C8H12NO5PS2 (No. 11) by r²SCAN+rVV10 shifted to the HSE06 gap => refractive index in the long-wavelength limit 1.70, ion-clamped dielectric constant 2.89, optical constant n at 589 nm 1.73, Δn (long-wavelength limit) 0.239, birefringence Δn at 589 nm 0.268, Abbe number 33
RbCa2GaO4 (No. 63) by r²SCAN shifted to the HSE06 gap => refractive index in the long-wavelength limit 1.77, ion-clamped dielectric constant 3.13, optical constant n at 589 nm 1.80, Δn (long-wavelength limit) 0.009, birefringence Δn at 589 nm 0.010, Abbe number 41
Cu2InO4 (No. 88) by r²SCAN shifted to the HSE06 gap => refractive index in the long-wavelength limit 2.76, ion-clamped dielectric constant 7.64, optical constant n at 589 nm 3.10, Δn (long-wavelength limit) 0.587, birefringence Δn at 589 nm 1.155, direct absorption onset at α = 1 μm⁻¹ 1.83 eV
C2H12Br4HgN6 (No. 15) by r²SCAN+rVV10 shifted to the HSE06 gap => refractive index in the long-wavelength limit 1.78, ion-clamped dielectric constant 3.16, optical constant n at 589 nm 1.83, Δn (long-wavelength limit) 0.070, birefringence Δn at 589 nm 0.070, Abbe number 22
anhydrous carnotite (KUVO6) by r²SCAN shifted to the HSE06 gap => refractive index in the long-wavelength limit 1.94, ion-clamped dielectric constant 3.75, optical constant n at 589 nm 2.00, Δn (long-wavelength limit) 0.063, birefringence Δn at 589 nm 0.049, Abbe number 21 [measured: refractive index 2.1 (at 589 nm, greatest principal value)]
KLi2SbS4 (No. 121) by r²SCAN shifted to the HSE06 gap => refractive index in the long-wavelength limit 2.09, ion-clamped dielectric constant 4.37, optical constant n at 589 nm 2.18, Δn (long-wavelength limit) 0.035, birefringence Δn at 589 nm 0.043, Abbe number 15
FeRhF6 (No. 148) by r²SCAN+U shifted to the HSE06 gap => refractive index in the long-wavelength limit 1.78, ion-clamped dielectric constant 3.18, optical constant n at 589 nm 1.85, Δn (long-wavelength limit) 0.041, birefringence Δn at 589 nm 0.056, Abbe number 12
Na3PuV2Se6 (No. 12) by r²SCAN shifted to the HSE06 gap => refractive index in the long-wavelength limit 3.42, ion-clamped dielectric constant 11.7, Δn (long-wavelength limit) 1.280, birefringence Δn at 589 nm 1.837, direct absorption onset at α = 1 μm⁻¹ 1.10 eV, calculated absorption onset relative to the band gap 0.08 eV
Sr2Sn3O8 (No. 12) by r²SCAN shifted to the HSE06 gap => refractive index in the long-wavelength limit 1.82, ion-clamped dielectric constant 3.30, optical constant n at 589 nm 1.84, Δn (long-wavelength limit) 0.042, birefringence Δn at 589 nm 0.045, Abbe number 39
K3GdF6 (P21/c) by r²SCAN shifted to the HSE06 gap => refractive index in the long-wavelength limit 1.40, ion-clamped dielectric constant 1.97, optical constant n at 589 nm 1.41, Δn (long-wavelength limit) 0.006, birefringence Δn at 589 nm 0.006, Abbe number 100
Rb3Li2PuF9 (No. 164) by r²SCAN shifted to the HSE06 gap => refractive index in the long-wavelength limit 1.47, ion-clamped dielectric constant 2.16, optical constant n at 589 nm 1.48, Δn (long-wavelength limit) 0.026, birefringence Δn at 589 nm 0.027, Abbe number 87
chalcopyrite CuInS2 (I-42d) by r²SCAN shifted to the HSE06 gap => refractive index in the long-wavelength limit 2.74, ion-clamped dielectric constant 7.49, optical constant n at 589 nm 2.85, Δn (long-wavelength limit) 0.049, birefringence Δn at 589 nm 0.067, direct absorption onset at α = 1 μm⁻¹ 1.21 eV [measured: refractive index 2.6 (chalcopyrite), electronic permittivity 6.3 (298 K, from refractive index squared), size of the birefringence 0.0082 (ne < no)]